When a neutral Co vacancy (V(Co)) in MgLa2CoC (P4/mmm, tetragonal) (relative to the pure elements, supercell of 30 atoms) is calculated with HSE06 (remark: doubtful: it includes the strain energy of another functional's geometry), the formation energy E_f is 2.6 eV.
We ran LDA on a neutral W vacancy (V(W)) in TiW2 (Fd-3m, cubic) (24-atom simulation cell, Ti-rich chemical potentials) (remark: doubtful: it includes the strain energy of another functional's geometry) and found that its formation energy E_f is 3.9 eV.